First-principles data

Compound & System & Functional & Remark & ⟨ICOHP⟩ of intact Mo–S back bonds, before modification, surface Mo sites taking up 1 added F [eV] & Mean ICOHP of remaining molybdenum–sulfur back bonds after the modification at surface Mo attached to 1 added F [eV] \\
\hline
single-layer MoS₂ with 2.9 adsorbed F atoms per nm² & 1.40 nm² cell & r²SCAN+rVV10 & a rebuilt layer, which a real surface needn't reach; from a provisional projection; its electronic state is in doubt & -3.46 & -3.67 \\